NiSbAs (P2/m, #10)
functional: DFT (r2SCAN)
quadrupole coupling size (As): 59.4 MHz
highest NQR line (As): 31.1 MHz